DFT results

r2SCAN+D3(BJ) run on ordered InTe0.25Se0.5S0.25 [No. 6], Ge replacing In (site 4 of 8), 1/16 substitution (remark: doubtful: the moment doesn't fit the electron count, so bands are partly filled on this k-mesh) finished: theoretical gap between filled and empty levels = 0.000 eV
DFT (r2SCAN) run on Ag5Al2 [R-3m], (10-11) surface, 5.0 Å film (remark: doubtful: the cells may differ in a second way, such as a distortion that only some of them made, so their differences needn't come from the stated change) finished: distance between the film's outermost nuclei = 4.513 Å
DFT (r2SCAN) run on ordered HfTa2Si0.5Ge1.5 [No. 38] finished: energy of formation = -0.52 eV/atom
PBEsol+D3(BJ) run on AuAl [No. 140], (100)-oriented surface, slab thickness = 13.1 Å (remark: doubtful: it includes the strain energy of another functional's geometry) finished: surface energy = 1.04 J/m2